Q: What does GGA-PBE give for BaCrSb2 in I4/mmm, #139?
A: The density of states within about 0.2 eV of the Fermi level is 0.731 states/eV per atom and the largest spin moment on one atom is 3.089 μB.

Task: estimate the r²SCAN result for GeIn3SbSe7 in P3m1.
Answer: mean electron effective mass 0.32 m_e

Task: estimate the PBE0 result for F2HSc in P4/mmm, #123.
Answer: calculated smallest direct gap 5.527 eV

Q: What does MACE-MPA-0 (machine-learned potential) give for IrNbO8Ru2 in Imm2, #44 (P = 2.5 GPa)?
A: The volume is 11 Å³/atom.

Task: estimate the LDA result for GeSiN2O in P21 (remark: doubtful).
Answer: hole mass (harmonic mean over directions) 2.012 m_e

Task: estimate the PBE+U result for AuF11FeZr2 in C2/m, #12.
Answer: net magnetic moment 0.3 μB/atom

Task: estimate the r²SCAN result for BO4V in I-4, #82 (uniaxially strained by -0.8% along [110]).
Answer: mean electron effective mass 2.77 m_e

Q: What does LDA give for GeSc4Te7 in P-3m1, #164?
A: The hole mass (harmonic mean over directions) is 0.400 m_e.